Simulation summary

1. gas-phase GaF3(CO) fragmentation yielding GaF3 and CO: CCSD(T)//ωB97X-D3(BJ) (remark: not checked against measurements) bond dissociation energy at 0 K 0.50 eV
2. the gas-phase dissociation GaH2F → GaH2 + F: CCSD(T)//ωB97X-D3(BJ) (remark: not checked against measurements) bond dissociation energy at 0 K 5.74 eV
3. reaction CBr3I(g) → CBr3(g) + I(g): CCSD(T)//ωB97X-D3(BJ) (remark: not checked against measurements) bond dissociation energy at 0 K 1.65 eV
4. gas-phase YCl3(C2H4) fragmentation yielding YCl3 and C2H4: ωB97M-V//ωB97X-D3(BJ) (remark: not checked against measurements) bond dissociation energy at 0 K 0.81 eV
5. gas-phase fragmentation of CF3CF=CH2 into CF3CCH2 and atomic fluorine, parent molecule: 2,3,3,3-tetrafluoropropene: PBE0-D3(BJ)//ωB97X-D3(BJ) (remark: not checked against measurements) bond dissociation energy at 0 K 5.18 eV
6. the gas-phase dissociation ZnCpMe → ZnCp + CH3: PBE0-D3(BJ)//ωB97X-D3(BJ) (remark: not checked against measurements) bond dissociation energy at 0 K 2.97 eV
7. reaction SiH(OH)(g) → Si(OH)(g) + H(g): CCSD(T)//ωB97X-D3(BJ) (remark: not checked against measurements) bond dissociation energy at 0 K 3.15 eV
8. S–OH bond cleavage in gas-phase S(OH): PBE0-D3(BJ)//ωB97X-D3(BJ) (remark: not checked against measurements) bond dissociation energy at 0 K 3.31 eV
9. gas-phase AlH(NH2) fragmentation yielding AlH and NH2: PBE0-D3(BJ)//ωB97X-D3(BJ) (remark: not checked against measurements) bond dissociation energy at 0 K 3.12 eV
10. the gas-phase dissociation SbF5 → SbF4 + F: CCSD(T)//ωB97X-D3(BJ) (remark: not checked against measurements) bond dissociation energy at 0 K 4.53 eV
11. the gas-phase dissociation XeF → Xe + F: CCSD(T)//ωB97X-D3(BJ) (remark: not checked against measurements) bond dissociation energy at 0 K 0.12 eV
12. reaction ReO3H(g) → ReO3(g) + H(g): CCSD(T)//ωB97X-D3(BJ) (remark: not checked against measurements; some of this molecule's thresholds have a large triples correction) bond dissociation energy at 0 K 3.47 eV
13. the gas-phase dissociation GaCl(NMe3) → GaCl + NMe3: CCSD(T)//ωB97X-D3(BJ) (remark: not checked against measurements) bond dissociation energy at 0 K 0.60 eV
14. gas-phase dissociation TiF3(NMe2) → TiF3 + NMe2: ωB97M-V//ωB97X-D3(BJ) (remark: not checked against measurements) bond dissociation energy at 0 K 3.01 eV
15. gas-phase dissociation InMe(CF3) → In(CF3) + CH3: PBE0-D3(BJ)//ωB97X-D3(BJ) (remark: not checked against measurements) bond dissociation energy at 0 K 0.99 eV
16. gas-phase Si2H5Cl fragmentation yielding SiH2Cl and SiH3, parent molecule: chlorodisilane: r2SCAN-D4//ωB97X-D3(BJ) (remark: not checked against measurements) bond dissociation energy at 0 K 3.00 eV